Computed values

Task: estimate the DFT-HSE06 result for hexagonal B1 Ni2 (P63/mmc).
Answer: DOS within ~0.2 eV of EF 0.381 states/eV per atom

Q: What does DFT-r2SCAN give for orthorhombic Fe4 Mn1 Ni4 Pt3 (Pmmm)?
A: The E_f is -0.26 eV atom⁻¹.

Task: estimate the PBEsol+DMFT result for cubic Al1 Mn1 (Pm-3m) (uniaxially strained by +1.5% along [111]).
Answer: theoretical bandgap energy 0.00 eV

Task: estimate the r2SCAN+rVV10 result for monoclinic As4 S3 Se2 (C2/c) (uniaxially strained by -2.4% along [100]) (remark: doubtful).
Answer: mh* (harmonic average over directions) 0.413 m_0

Task: estimate the DFT-r2SCAN result for monoclinic K1 Li1 O4 Zn3 (Cm) ((001) biaxial strain, ε = +1%).
Answer: cell volume per atom 12.4 Å^3/atom

Q: What does optB86b-vdW give for hexagonal C1 Ru1 Ta2 (P63/mmc) (at a pressure of 15 GPa)?
A: The DOS within ~0.2 eV of EF is 0.536 states/eV per atom.

Q: What does DFT-r2SCAN give for cubic Ga1 Mn3 (Pm-3m) (remark: doubtful: the cell is unstable against strain in DFT)?
A: The polycrystalline longitudinal sound velocity is 5.294 km/s, the polycrystalline shear wave velocity is 3.058 km/s and the Debye temperature from elastic constants is 418.1 K.

Task: estimate the r2SCAN+SOC result for Pd2In (C2/m).
Answer: cell volume per atom 16.5 Å^3/atom